According to PBEsol+D3, a neutral Zn vacancy (site 6 of 7) in MgZn7O8 (Cm) (32-atom cell, from the pure elements) (remark: doubtful: it includes the strain energy of another functional's geometry) has an E_f of 6.25 eV.
According to LAK, the neutral point defect Pt_i in Hf2PtAl2 (P4/mbm) (40-atom cell, from the pure elements) (remark: doubtful: it includes the strain energy of another functional's geometry) has an E_f of -0.86 eV.
At the PBEsol level, the neutral point defect W_Nb in ZrNbW2N4 (P-6m2) (32-atom cell, from the pure elements) (remark: doubtful) shows an E_f of 2.37 eV.
At the r²SCAN+D3(BJ) level, the neutral point defect Al_In (site 1 of 2) in In2GaAlP4 (P3m1) (32-atom cell, from the pure elements) (remark: doubtful: it includes the strain energy of another functional's geometry) shows an E_f of -0.77 eV.
According to PBEsol, a neutral Sn vacancy in La2FeSnO6 (R-3) (40-atom cell, from the pure elements) (remark: not the ground state) has an E_f of 0.26 eV.
At the PBEsol level, a neutral Ni vacancy in Ni2Si3 (P63/mmc) (40-atom cell, Si-rich) shows an E_f of 1.05 eV.
According to r2SCAN, the neutral point defect V_N (next to 4 Cr, 1 Ti and 1 Zr) in CrTiZrN3 (I4mm) (30-atom cell, from the pure elements) (remark: doubtful) has an E_f of 2.39 eV.
According to r²SCAN+SOC, the neutral point defect V_S (site 8 of 8) in Ta2NbWS8 (P3m1) (48-atom cell, from the pure elements) (remark: doubtful: it includes the strain energy of another functional's geometry) has an E_f of 3.66 eV.
According to r²SCAN+rVV10, the neutral point defect V_Cd (next to 4 Te) in Cd3Hg3S2Te4 (Pm) (24-atom cell, from the pure elements) (remark: doubtful) has an E_f of 2.12 eV.
According to PBEsol, a neutral Al-on-Hf antisite in Hf2Cr3Al (R-3m) (24-atom cell, from the pure elements) has an E_f of 0.50 eV.
According to PBEsol, the neutral point defect V_Pt in MgPt4Pd4 (I4/mmm) (27-atom cell, from the pure elements) has an E_f of 1.64 eV.
According to r2SCAN, the neutral point defect V_Ag in LaScAgGa (F-43m) (32-atom cell, from the pure elements) has an E_f of 0.61 eV.
At the HSE06 level, the neutral point defect V_N in Hf3GaN (Cmcm) (30-atom cell, from the pure elements) (remark: doubtful: it includes the strain energy of another functional's geometry) shows an E_f of 4.41 eV.
According to r2SCAN, the neutral point defect V_Pt (next to 8 Ni and 4 Pt) in Fe2Pt5Ni5 (C2/m) (36-atom cell, from the pure elements) has an E_f of 1.64 eV.
At the PBEsol level, the neutral point defect V_Se in BaAu2SiSe4 (I222) (32-atom cell, from the pure elements) shows an E_f of 1.32 eV.
According to PBEsol, a neutral Al vacancy (site 1 of 7) in Co3Ni4Al7 (Pm) (28-atom cell, from the pure elements) has an E_f of 3.01 eV.
According to PBEsol, the neutral point defect V_Pd in Pd2Ni (I4/mmm) (27-atom cell, Pd-rich) has an E_f of 1.71 eV.
According to PET-MAD-S 1.6 (machine-learned potential), the neutral point defect V_Sn (next to 5 Sb and 1 Te) in Sn4Sb3Te (Cmmm) (32-atom cell, from the pure elements) has an E_f of 1.01 eV.
At the PBEsol level, a neutral Ca interstitial in CaIn2Bi (P4/mmm) (32-atom cell, from the pure elements) (remark: doubtful) shows an E_f of 0.63 eV.
At the PBEsol level, the neutral point defect V_Ti (site 1 of 2) in Ti6CO2 (Pnnm) (36-atom cell, from the pure elements) shows an E_f of 3.44 eV.
At the PBEsol level, the neutral point defect V_Ca (site 1 of 2) in Ca3AsP2 (P-62m) (36-atom cell, from the pure elements) shows an E_f of 3.99 eV.
At the PBEsol level, the neutral point defect V_Ni in Co2PtNi2Al3 (Cmmm) (32-atom cell, from the pure elements) shows an E_f of 0.62 eV.
According to rev-vdW-DF2, the neutral point defect Pt_S (site 2 of 4) in ZrSnPt2S8 (P-3m1) (36-atom cell, from the pure elements) has an E_f of 1.29 eV.
At the HSE06 level, the neutral point defect Au_Zr in Zr3PtNiAuZn3 (P3) (27-atom cell, from the pure elements) (remark: doubtful: it includes the strain energy of another functional's geometry) shows an E_f of 1.69 eV.
According to HSE06, the neutral point defect V_Ge (5-fold site) in SrIrGe3 (I4mm) (25-atom cell, from the pure elements) (remark: doubtful: it includes the strain energy of another functional's geometry) has an E_f of 1.88 eV.
According to HSE06, the neutral point defect V_N (next to 3 Al and 1 Ga) in GaAl2N2As (P1) (24-atom cell, from the pure elements) (remark: doubtful: it includes the strain energy of another functional's geometry) has an E_f of 3.89 eV.
At the LDA level, the neutral point defect S_Se (site 2 of 3) in Ge4SSe3 (P2_1/m) (32-atom cell, from the pure elements) (remark: doubtful: it relaxed to a cell whose proportions differ from the given one's by over 8%) shows an E_f of -0.30 eV.
According to r2SCAN, the neutral point defect V_O (3-fold site) in PdAgO2 (C2/m) (24-atom cell, from the pure elements) has an E_f of 2.09 eV.
At the LDA level, the neutral point defect V_Se (site 7 of 7) in In8Se7S (P3m1) (48-atom cell, from the pure elements) (remark: doubtful: it includes the strain energy of another functional's geometry) shows an E_f of 2.46 eV.
At the PBEsol level, a neutral Ti vacancy in CoTi2Si2 (P4/mbm) (30-atom cell, from the pure elements) shows an E_f of 3.34 eV.
According to MS1, the neutral point defect V_Al in Ti4GaAlN2 (P-6m2) (32-atom cell, from the pure elements) (remark: doubtful: it includes the strain energy of another functional's geometry) has an E_f of 3.30 eV.
According to SevenNet-l3i5+D3(BJ) (machine-learned potential), a neutral O vacancy in HfSiO4 (I41/amd) (36-atom cell, from the pure elements) has an E_f of 5.64 eV.